DFT results

3R-molybdenum disulphide [R3m], Ge at the Mo position
functional: r²SCAN+rVV10 with HSE06 band edges
no-phonon line energy for hole trapping by the defect in charge state -2: 0.79 eV
reorganization energy for hole capture by the q = -2 defect: 0.03 eV
FWHM at 300 K of the luminescence from hole capture by a centre of charge -2: 0.09 eV